Calculations on the (100) surface of BaGeS3 [P21/c] with r2SCAN+rVV10 yield a semilocal electron affinity of 2.92 eV and a semilocal ionisation energy of 5.65 eV.